compound	system	functional	remark	result
amorphous In-Ga oxide (In:Ga = 3:1)	In atom (bonded to 6 O; 3.59 Å from the defect) at an O vacancy (charge +2; the missing O was bonded to 2 In and 2 Ga; nearest metals Ga at 2.0 Å, Ga at 2.1 Å, In at 2.6 Å, In at 2.7 Å and In at 3.6 Å)	HSE06 on r2SCAN geometries	such values missed their lab check, which had only other elements; a learned potential made the glass; the sign means little, as η is near 1	nuclear quadrupole interaction constant C_Q(¹¹⁵In) -137 MHz
non-crystalline In-Ga oxide of metal composition In:Ga = 1:1	In atom (bonded to 6 O; 3.77 Å from the defect) at an O vacancy with one H 2.1 Å away (charge -1; as H on metal; the missing O was bonded to 3 Ga; the metals nearest to the vacant site are Ga at 1.7 Å, In at 1.7 Å, Ga at 2.7 Å, Ga at 3.3 Å and Ga at 3.4 Å)	DFT-r2SCAN	such values missed their lab check, which had only other elements; a learned potential made the glass; metals trap two of the electrons, and in HSE06 such forms are almost never as stable as charge +1; includes a lasting rearrangement of the glass	nuclear quadrupole interaction constant C_Q(¹¹⁵In) 100 MHz; electric field gradient asymmetry parameter 0.47
amorphous In2O3	In atom (bonded to 6 O at 2.07 to 2.34 Å), defect-free, quenched sample 6	LAK on r2SCAN geometries	such values missed their lab check, which had only other elements; a learned potential made the glass	nuclear quadrupole interaction constant C_Q(¹¹⁵In) 182 MHz
amorphous In-Ga-Zn-O (In:Ga:Zn = 2:3:1)	In atom (bonded to 6 O at 2.08 to 2.54 Å), defect-free, quenched sample 7	r2SCAN with semicore states	such values missed their lab check, which had only other elements; a learned potential made the glass	nuclear quadrupole interaction constant C_Q(¹¹⁵In) 316 MHz